First-principles data

formula  symmetry  functional  K–neighbour distance averaged over the 13 closest atoms [Å]  Cs–neighbour distance averaged over the 13 closest atoms [Å]
CsK₃Li₂Sb₂  Pm  HSE06  3.962  3.964